Simulation summary

Co substituting for Ni (site 1 of 3) in Ni3Pt5Si8 in Pm, no. 6 (1 of 6 replaced) was studied in HSE06, where its DOS within ~0.4 eV of E_F equals 0.195 states/eV per atom.
Sb substituting for Se (next to 1 Mo and 2 Nb) in Mo3NbS6Se2 in Pm, no. 6 (1 of 4 replaced) was studied in r2SCAN, where its DOS within ~0.4 eV of E_F equals 0.229 states/eV per atom.